First-principles data

compound  space group  system  theory  remark  (−1/−2) CTL above the VBM [eV]  (−1/−2) CTL below the CBM [eV]
2H-WS2  P63/mmc, No. 194  Au substitutional on W  DFT-HSE06  spin-orbit coupling matters here, and is left out; less sure for a partly filled d or f shell; a charge may not be stable; a lower state may be missing  1.52  0.07